the reaction CH3CC* → CH2CC* + H* on Ru/Si-terminated CsCl-type RuSi(110) / optB88-vdW//rev-vdW-DF2 (remark: not checked against measurements) / ΔrE for separately adsorbed species: 0.47 eV
one Ru atom on a free-standing 1H-NbS₂ monolayer with a top-bottom S vacancy pair at the closest possible separation / RPBE on rev-vdW-DF2 geometries (remark: the same calculation in r2SCAN+rVV10 missed its lab check) / binding strength at the deepest site, measured from the isolated atom (positive if bound): 5.80 eV / transition-state energy for penetration relative to the free atom: -3.69 eV / energy of the lowest-energy site referenced to the adatom on the pristine sheet: -1.51 eV / energy at the through-sheet saddle point with respect to an adatom on the defect-free sheet: 0.60 eV
gaseous PCl4, name: phosphorus tetrachloride / binary-encounter-Bethe (BEB) theory on Hartree-Fock orbitals with an ωB97M-V threshold (remark: not checked against measurements) / total electron-impact ionization cross section at 10 eV: 0.125 Å² / total electron-impact ionization cross section at 12 eV: 0.325 Å² / total electron-impact ionization cross section at 15 eV: 1.58 Å² / total electron-impact ionization cross section at 20 eV: 5.08 Å² / total electron-impact ionization cross section at 30 eV: 9.99 Å² / total electron-impact ionization cross section at 50 eV: 14.0 Å²
amorphous InGaZnO4, Ga atom (with a share of the trapped electrons; neighbours O at 1.85, 1.90 and 1.95 Å; nearest metal In at 2.68 Å; 1.79 Å from the defect) at an O vacancy (charge 0; the missing O was bonded to 1 In, 1 Ga and 2 Zn; nearest metals Ga at 1.8 Å, In at 2.3 Å, Zn at 2.5 Å, Zn at 2.5 Å and Zn at 3.2 Å) / LAK on r²SCAN geometries (remark: such values missed their lab check; a learned potential made the glass; the sign means little, as η is near 1) / C_Q(⁷¹Ga): -24.2 MHz / η (EFG): 0.85